Simulation summary

With the Bethe-Salpeter equation for an X-ray absorption spectrum (on r2SCAN's bands), we obtain for WP6F18 (R-3) a P K-edge XANES first-peak cross section (BSE) of 0.99 Mb. Calculations on AlZnGeN3 (C222) with HSE06 hybrid DFT yield a computed E_g^dir of 3.38 eV and a computed band gap with SOC of 3.38 eV. Calculations on the (001) facet of LuLiO2 (I41/amd) with r2SCAN meta-GGA yield a valence band maximum below the vacuum level of 4.15 eV. Calculations on HfTi3TaN5 (Imm2) with r2SCAN meta-GGA yield an enthalpy of formation of -1.74 eV/atom. With r2SCAN meta-GGA, we obtain for Os4PrSi2 (Cmmm) an enthalpy of formation of -0.50 eV/atom. Calculations on defect chalcopyrite Al2CdS4 with r2SCAN+rVV10, without spin-orbit coupling, over all directions yield a conduction-band effective mass of 0.30 m0. Calculations on the (001) facet of NaC6 (Pmmm) with r2SCAN meta-GGA yield a specific surface energy of 0.12 J/m2. With PBE0, we obtain for TaLi6Te4I3 (R3) an enthalpy of formation of -1.01 eV/atom. Calculations on ordered Hf0.5Ti0.5N (R-3m) with DFT (PBEsol) yield an enthalpy of formation of -1.87 eV/atom. With r2SCAN meta-GGA, we obtain for CsVN2 (Fd-3m) a G-modulus of 50 GPa and a Young's modulus E of 132 GPa. With r2SCAN meta-GGA, we obtain for ScLu2LaTe6 (Cmc21) an atomic volume of 34.0 Å³/atom. Calculations on the (110) surface of Mg3Ag (Pm-3m) with DFT (PBEsol) yield a specific surface energy of 0.83 J/m2.